Simulation summary

According to r2SCAN+D3(BJ), Pt5Cu [P4/mmm] has a DOS within ~0.4 eV of EF of 1.262 states/eV per atom.

According to WC, Ba2RuRhGe2 [P-4m2] has a DOS within ~0.4 eV of EF of 0.565 states/eV per atom.

According to GGA-PBEsol, zinc-site cadmium (Cd(Zn)) (site 3 of 5) in Ca2Zn7In [C222] (site fraction 1/21) has a DOS within ~0.4 eV of EF of 0.431 states/eV per atom.

According to rMS-RPBEl, VNi [P4/nmm] has a DOS within ~0.4 eV of EF of 0.888 states/eV per atom.

At the DFT-LDA level, Pb substituting for Ga in Ti3GaC [R-3m] (1 in 7) shows a DOS within ~0.4 eV of EF of 0.726 states/eV per atom.

According to HSE06+D3(BJ), a neutral selenium monovacancy (V(Se)) (site 2 of 4) in TaPt3Se8 [P-3m1] (36-atom supercell) has a DOS within ~0.4 eV of EF of 0.243 states/eV per atom.

According to MGGAC, silicon-site silver (Ag(Si)) in B27 TiSi (site fraction 1/16) has a DOS within ~0.4 eV of EF of 0.469 states/eV per atom.

According to r2SCAN+rVV10, NbFeNiGa [I-4m2] has a DOS within ~0.4 eV of EF of 0.586 states/eV per atom.

At the AM05 level, TiMoNi2Al4 [Pmm2] shows a DOS within ~0.4 eV of EF of 0.678 states/eV per atom.

At the DFT-LDA level, a neutral Pt interstitial in Y3PtAuAgIn3 [P3] (27-atom cell) shows a DOS within ~0.4 eV of EF of 0.430 states/eV per atom.

At the N12 level, gallium-site silicon (Si(Ga)) (site 1 of 3) in Mg2CuGa8 [Cmmm] (site fraction 1/24) shows a DOS within ~0.4 eV of EF of 0.369 states/eV per atom.

According to HSE06 hybrid DFT, a neutral hydrogen interstitial defect (H(i)) in Sr6ZnIn [C2/m] (32-atom supercell) (remark: doubtful: the average over energy may be far from the value at the Fermi level itself, and can even change the other way) has a DOS within ~0.4 eV of EF of 0.699 states/eV per atom.

At the HSE06 hybrid DFT level, aluminum-site zinc (Zn(Al)) in NiCu2Al [P4/mmm] (dopant: Zn, 25%) shows a DOS within ~0.4 eV of EF of 0.296 states/eV per atom.

At the rMS-RPBEl level, NbMo3N4 [P3m1] shows a DOS within ~0.4 eV of EF of 0.353 states/eV per atom.

At the r2SCAN meta-GGA level, a neutral Sc-on-Ag antisite in Sc4Pd2AuAg [R-3m] (32-atom cell) shows a DOS within ~0.4 eV of EF of 0.787 states/eV per atom.

At the PBEsol+SOC level, a neutral native gallium interstitial (Ga(i)) in Ni6ZnGa8 [R-3] (30-atom supercell) shows a DOS within ~0.4 eV of EF of 0.283 states/eV per atom.